Compound; System; Functional; Remark; Result
NH3 on Ru(0001) with 9.8 preadsorbed CO per nm²; slab area 1.02 × 10⁻¹⁴ cm² per cell; r2SCAN+rVV10//rev-vdW-DF2; the same calculation in rev-vdW-DF2 missed its lab check on clean surfaces; "E_ads (negative if bound) -1.84 eV; ΔE_ads relative to the clean surface (positive = weaker adsorption) -0.54 eV"
NO on Ir(111) with 7.8 preadsorbed CO per nm²; slab area 1.03 × 10⁻¹⁴ cm² per cell; r2SCAN+rVV10//rev-vdW-DF2; the same calculation in rev-vdW-DF2 missed its lab check on clean surfaces; "E_ads (negative if bound) -1.87 eV; ΔE_ads relative to the clean surface (positive = weaker adsorption) 0.39 eV"
CH3CH(CH3)OH adsorbed on Rh(111) precovered with 1.9 (MeCp) per nm²; 1.57 nm² cell; rev-vdW-DF2; this method missed its lab check on clean surfaces; E_ads (negative if bound) -0.70 eV